At the HSE06-D3(BJ)//r²SCAN+rVV10 level, triisobutylaluminium adsorbed on a full inhibitor layer of (dimethylamino)trimethylsilane (bound by SiMe3(NMe2) + H* → SiC3H9* + C2H7N; 2.8 per nm²), less one molecule per cell, on amorphous SiO2 with 4.1 OH per 100 Å² of surface (1.45 nm² periodic slab model) (remark: not checked against measurements; one patch of a glass that a learned potential made; the slab has a lower form) shows a molecular adsorption energy (negative if bound) of -1.11 eV.
According to rev-vdW-DF2//r²SCAN+rVV10, HfCl4 adsorbed on a full inhibitor layer of (dimethylamino)trimethylsilane (bound by SiMe3(NMe2) → SiC5H14N* + ½ H2; 2.2 per nm²) on clean Ru(10-10) (0.92 nm² periodic slab model) (remark: not checked against measurements; it binds more strongly between the inhibitors; its electronic state is in doubt; r2SCAN+rVV10's magnetism here may be an artefact) has a molecular adsorption energy (negative if bound) of -0.71 eV.